* hydroxyl-covered monoclinic HfO2(-111) with OH densities of 2.3 nm⁻² (terminal) and 2.3 nm⁻² (bridging), surface Hf atom (bonded to 6 O, and to O of the adsorbate; 1.6 Å below the adsorbate-free surface's top heavy atom; one of 2 alike) beside the adsorbed product of the step O-H* + Si(OEt)4 → O-Si(OEt)3* + EtOH, adsorbed at a surface density of 0.76 × 10¹⁴ per cm²: r²SCAN on r²SCAN+rVV10 geometries (remark: the product may have lower forms) ground-state Bader charge of Hf 2.68 e, net Bader charge of the core-ionized hafnium atom, core-hole charge included 2.83 e